When cubic Ta3Al2C (100)/cubic SrO (100) is calculated with r2SCAN+rVV10, the minimum interfacial distance is 1.79 angstrom and the interfacial dipole energy is 3.58 eV. When rhombohedral RbSmO2 (10-14) on monoclinic GdTaO4 (010) is calculated with r2SCAN+rVV10 with HSE06 band edges (remark: 4f levels left out), the valence band lineup (RbSmO2 measured from GdTaO4) is 0.922 eV and the conduction band lineup (RbSmO2 measured from GdTaO4) is 0.204 eV.